DFT results

At the RPBE level, rhombohedral LaCsNF (R3m) shows a bulk modulus B0 of 45 GPa.

According to PET-OMAD-S (machine-learned potential), CdHg3S4 (P-43m) has a bulk modulus B0 of 59 GPa.